{"compound": "In4AlSb3As2", "space_group": "Imm2", "system": "on the lattice of Ga4AlSb3As2", "method": "r2SCAN", "remark": "without LO-TO splitting", "top zone-centre optical mode [1/cm]": 389}
{"compound": "TiVW2", "space_group": "Cmmm", "method": "PBEsol", "computed band gap [eV]": 0.0}
{"compound": "Ti2Rh4SiGe", "space_group": "Cmmm, #65", "system": "(001)-plane biaxial strain: +1.5%", "method": "optB88-vdW", "computed band gap [eV]": 0.0}
{"compound": "BaFe2C2", "space_group": "I4/mmm", "system": "+3% biaxial strain in the (001) plane, other dimensions held", "method": "MN12-SX", "N(E) within ~0.2 eV of EF [states/eV per atom]": 0.185}
{"compound": "HfFe4Au", "space_group": "F-43m, #216", "method": "MACE-MPA-0 (machine-learned potential)", "formation energy from the elements [eV atom⁻¹]": -0.2}
{"compound": "CaReF6", "space_group": "R-3, #148", "system": "(11-20)-plane biaxial strain: +1%", "method": "HSE06", "remark": "without LO-TO splitting", "top zone-centre optical mode [1/cm]": 667}
{"compound": "ZrPtZn2", "space_group": "Cmcm, #63", "method": "MACE-MPA-0 (machine-learned potential)", "remark": "doubtful: it relaxed to a cell whose proportions differ from the given one's by over 8%", "B0 [GPa]": 116}
{"compound": "Sr6ZrO8", "space_group": "Fm-3m, #225", "system": "P = 2 GPa", "method": "PBEsol", "computed direct band gap [eV]": 3.793}